compound  symmetry  system  theory  result
In4GaAs5  Imm2  +0.75% shear strain between [010] and [100]  r2SCAN  mean distance to the nearest neighbour 2.569 Å; shortest distance from Ga to its first shell of neighbours 2.463 Å; longest distance from Ga to its first shell of neighbours 2.521 Å
W4CoAl7  Imm2  lattice parameters set to Ti4CoAl7 values  PBE  mean distance to the nearest neighbour 2.687 Å; mean distance from the W site to its 12 nearest neighbours 2.795 Å
ordered W0.5Mo0.5N  Pmm2  uniaxially strained by -3.6% along [001], zero transverse strain  PBEsol  mean distance to the nearest neighbour 2.140 Å; shortest distance from W to its first shell of neighbours 2.121 Å; longest distance from W to its first shell of neighbours 2.162 Å
Ru9Rh  P-6m2  ε_biax = +2.4% in the (0001) plane, all other strains zero  r2SCAN  mean distance to the nearest neighbour 2.658 Å; shortest distance from Ru to its first shell of neighbours 2.637 Å; longest distance from Ru to its first shell of neighbours 2.772 Å
PbIn2O4  Ama2  sheared by +0.75% between the [001] and [010] axes  r2SCAN  mean distance to the nearest neighbour 2.080 Å; shortest distance from In to its first shell of neighbours 2.042 Å; longest distance from In to its first shell of neighbours 2.090 Å
BaSrZrNbO6  P4mm  ε_biax = +2.4% in the (100) plane, all other strains zero  PBE  mean distance to the nearest neighbour 2.255 Å; shortest distance from Sr to its first shell of neighbours 2.920 Å; longest distance from Sr to its first shell of neighbours 2.971 Å
Li8SrCaB4O12  P2/m  sheared by +3% between the [001] and [010] axes  PBE  mean distance to the nearest neighbour 1.652 Å; shortest distance from O to its first shell of neighbours 1.388 Å; longest distance from O to its first shell of neighbours 1.406 Å
InAlO3  Imma  lattice parameters set to LaAlO3 values  PBEsol  mean distance to the nearest neighbour 2.005 Å; mean distance from the In site to its 12 nearest neighbours 2.702 Å
Mg6O5S  P2/m  -2.25% uniaxial strain along [010], other dimensions held  PBEsol  mean distance to the nearest neighbour 2.116 Å; shortest distance from Mg to its first shell of neighbours 2.057 Å; longest distance from Mg to its first shell of neighbours 2.345 Å
Al4PAs2Sb  Pm  ε_biax = -2.25% in the (010) plane, all other strains zero  PBEsol  mean distance to the nearest neighbour 2.406 Å; shortest distance from P to its first shell of neighbours 2.325 Å; longest distance from P to its first shell of neighbours 2.376 Å
CdZnPBr  R3m  on the lattice of MnZnPBr  rev-vdW-DF2  mean distance to the nearest neighbour 2.581 Å; mean distance from the Cd site to its 9 nearest neighbours 2.959 Å
Ge2SnSiO8  Pmmm  on the lattice of Hf2SnSiO8  r2SCAN  mean distance to the nearest neighbour 1.966 Å; mean distance from the Ge site to its 6 nearest neighbours 2.007 Å